PBEsol+D3(BJ) predicts that AuBiPF [P3m1] has a calculated band gap of 0.00 eV.
GGA-PBEsol gives Co6TaGeSi [P-6, hexagonal] (spin-restricted) a calculated band gap of 0.00 eV.